Calculated properties

At the r²SCAN+rVV10 level, P-3m1 NiTe2(0001) on I4/mmm Sr2TiO4(001) shows a minimum distance across the interface d_min of 3.08 Å and an interface dipole of 1.14 eV.
According to r²SCAN+rVV10, CsCl-type PrHg(100) on tetragonal germanium dioxide (100) has a minimum distance across the interface d_min of 2.30 Å and an interface dipole of -2.66 eV.